Simulation summary

r2SCAN+rVV10 run on Ba2O(010) surface (space group Ibam, orthorhombic) finished: workfunction = 2.47 eV
a fit to the RPA's screening (on r2SCAN's bands) run on MgCaSrBaSi2O8 (space group P3m1, trigonal) finished: inverse screening length μ = 1.43 Å⁻¹
r2SCANh run on W7Sr16SeO40 (space group Pm, monoclinic) finished: magnetization M = 0.00 μB per atom
the study of adsorption in HSE06+D4 (starting from r2SCAN+rVV10's structures) run on KBa2Pu2O6F (space group Cmc21), (100) surface, slab: large finished: adsorption energy E_ads of CO calculated using HSE06 with the D4 dispersion correction = -0.94 eV
PBEsol run on ScHfRe3Al (space group P63mc) finished: bulk elastic modulus = 215 GPa
r2SCAN run on RaBa3SrO9(001) surface (space group P4/nmm, tetragonal), atoms: as cut finished: depth of the valence band maximum below the vacuum level in semilocal DFT = 4.52 eV, electron affinity χ from a semilocal functional = 1.76 eV
r2SCAN run on MgGeN2 (space group I-42d, tetragonal) finished: rigidity modulus = 87 GPa, elastic modulus = 222 GPa
r2SCAN+rVV10 run on AgCsSiTe3 (space group C2/m, monoclinic) finished: magnetization M = 0.00 μB per atom
r2SCAN run on Bi2GeTeO8 (space group I-4, tetragonal) finished: volume = 13.1 A^3/atom
r2SCAN+rVV10 run on InPt2Cs2 (space group C2/m, monoclinic) finished: volume = 44.3 A^3/atom
r2SCAN run on TiCoGe (space group Pnma) finished: volumetric mass density = 7.25 g/cm³, energy relative to competing phases = 7 meV/atom, crystal binding energy relative to isolated atoms = 5.00 eV/atom, DOS at EF = 0.49 per eV per atom
r2SCAN+rVV10 run on Os2As2TeSe (space group P21, monoclinic) finished: E_f = -0.21 eV/atom